GaNbO4 in Pmc21, +2.25% shear strain between [100] and [010]
functional: GGA-PBE
theoretical bandgap energy: 2.07 eV

AlB2-type zirconium diboride, +2.4% [11-20] uniaxial strain
functional: PET-OMat-S (machine-learned potential)
ΔE vs. the undeformed cell: 8.440 meV/atom
uniaxial stress σ (positive in tension): 10.73 GPa

Fe3Co4PtPd4 in Pmm2, under biaxial strain of -2.25% in the (010) plane
functional: MACE-MPA-0 (machine-learned potential)
volume per atom: 13.1 Å3/atom

HfSnGe2O8 in I-4, -1.6% uniaxial strain along [001]
functional: GGA-PBEsol
ΔE vs. the undeformed cell: 2.104 meV/atom
uniaxial stress σ (positive in tension): -3.858 GPa

Heusler TaRu2Al, external pressure of 5 GPa
functional: MS2
theoretical bandgap energy: 0.00 eV

ZrCu in P4/nmm
functional: GGA-PBE
volume per atom: 17.5 Å3/atom

ordered Ga0.5In0.5Sb in F-43m
functional: PET-OMAD-S (machine-learned potential)
volume per atom: 31.6 Å3/atom

Co4FePt3 in I4/mmm
functional: GGA-PBEsol
volume per atom: 12.5 Å3/atom